Simulation summary

compound  system  theory  remark  log10 of the high-pressure-limit rate constant in s⁻¹ at 200 °C  log10 of the high-pressure-limit rate constant in s⁻¹ at 300 °C  log10 of the high-pressure-limit rate constant in s⁻¹ at 400 °C
gas-phase reaction Ge(OiPr)4 → GeH(OiPr)3 + Me2CO  -  transition-state theory on PBE0-D3(BJ)  not checked against measurements  -12.8  -8.2  -5.0
gas-phase reaction SnMe3(NEtMe) → SnHMe3 + MeN=CHMe  -  transition-state theory on CCSD(T)//PBE0-D3(BJ)  not checked against measurements  -14.4  -9.5  -6.1
gas-phase reaction Ga(NEt2)3 → Ga(NHEt)(NEt2)2 + C2H4  -  transition-state theory on r2SCAN-D4//PBE0-D3(BJ)  not checked against measurements  -15.3  -10.3  -6.7
the gas-phase reaction Sr(OEt)2 → Sr(OH)(OEt) + C2H4  -  transition-state theory on r2SCAN-D4//PBE0-D3(BJ)  not checked against measurements  -14.4  -9.6  -6.2
the gas-phase reaction HfCl3(NHtBu) → HfCl3(NH2) + Me2C=CH2  -  transition-state theory on CCSD(T)//PBE0-D3(BJ)  not checked against measurements  -16.4  -11.0  -7.2
gas-phase reaction SnCl3(NEt2) → SnHCl3 + EtN=CHMe  -  transition-state theory on ωB97M-V//PBE0-D3(BJ)  not checked against measurements  -11.8  -7.4  -4.3
gas-phase reaction ZrCl3(NEtMe) → ZrHCl3 + MeN=CHMe  -  transition-state theory on PBE0-D3(BJ)  not checked against measurements; the saddle lies below the separated products  -6.3  -2.9  -0.5
the gas-phase reaction Si(NMe2)3(O2CH) → SiH(NMe2)3 + CO2  -  transition-state theory on ωB97M-V//PBE0-D3(BJ)  not checked against measurements  -12.6  -8.2  -5.0
the gas-phase reaction Ge(tBu)4 → GeH(tBu)3 + Me2C=CH2  -  transition-state theory on ωB97M(2)//PBE0-D3(BJ)  not checked against measurements  -29.0  -21.3  -16.0
gas-phase reaction SiH3(NSi2H6) → SiH(NSi2H6) + H2  NSi2H6: disilylamido  transition-state theory on ωB97M(2)//PBE0-D3(BJ)  not checked against measurements  -15.6  -10.4  -6.7
gas-phase reaction Zn(nBu)Cl → ZnHCl + C4H8  C4H8: 1-butene  transition-state theory on ωB97M(2)//PBE0-D3(BJ)  not checked against measurements  -9.9  -5.9  -3.1
the gas-phase reaction Ti(iPr)4 → TiH(iPr)3 + propene  -  transition-state theory on r2SCAN-D4//PBE0-D3(BJ)  not checked against measurements; the saddle lies below the separated products  -0.8  1.7  3.4
gas-phase reaction As(NMe2)3 → AsH(NMe2)2 + MeN=CH2  -  transition-state theory on ωB97M(2)//PBE0-D3(BJ)  not checked against measurements  -22.7  -16.3  -11.8
gas-phase reaction Se(OEt)2 → SeH(OEt) + MeCHO  -  transition-state theory on r2SCAN-D4//PBE0-D3(BJ)  not checked against measurements  -4.2  -1.2  1.0
gas-phase reaction ZnH(OMe) → Zn + MeOH  -  transition-state theory on ωB97M-V//PBE0-D3(BJ)  not checked against measurements  -15.6  -10.5  -6.8
gas-phase reaction GaCl2(StBu) → GaCl2(SH) + Me2C=CH2  -  transition-state theory on ωB97M-V//PBE0-D3(BJ)  not checked against measurements  -7.6  -3.7  -1.0